Simulation summary

RuO(OH)(ads) → RuO2(ads) + H(ads) on RuAl(110) with mixed Al/Ru termination / rev-vdW-DF2 / TS O···H distance (bond cleavage) 1.36 Å / absolute value of the transition-state imaginary frequency, frozen slab 1238 cm^-1 / net atomic Bader charges summed over the adsorbate in the transition state -1.82 e / zero-point energy contribution to the forward activation barrier -0.20 eV
CH3OH* → CH3O* + H* on Ir(211) precovered with 9.1 CO/nm², 1.09 nm² cell / rev-vdW-DF2 / TS O···H distance (bond cleavage) 1.54 Å / absolute value of the transition-state imaginary frequency, frozen slab 848 cm^-1 / net atomic Bader charges summed over the adsorbate in the transition state -0.21 e / zero-point energy contribution to the forward activation barrier -0.20 eV